First-principles data

α-Al2O3 (space group R-3c), La on Al's site next to interstitial H, charge -1, C1 symmetry by HSE06 at r2SCAN's lattice → ⟨d(H–Al)⟩ (defect H, 2 neighbors, 80-site cell, 1 k-point) 1.707 Å